First-principles data

a-HfSiO4/Hf3Ti interface / DFT (r2SCAN) (remark: a learned potential made the glass; this method failed a lab check: effective work function on HfO₂) / effective work function 3.931 eV
crystalline HfC on amorphous HfSiO4 / DFT (r2SCAN) (remark: a learned potential made the glass; this method failed its lab check) / effective work function 4.546 eV